DFT results

TiPd2PtSi3Ge (Pm) | DFT-PBE (remark: doubtful: it includes the strain energy of another functional's geometry) | mixing energy relative to TiPt3Si3Ge and TiPd3Si3Ge in the Pm structure 17.73 meV/atom
TiPdPt2Si3Ge (Pm) | DFT-PBE (remark: doubtful: it includes the strain energy of another functional's geometry) | mixing energy relative to TiPt3Si3Ge and TiPd3Si3Ge in the Pm structure -6.931 meV/atom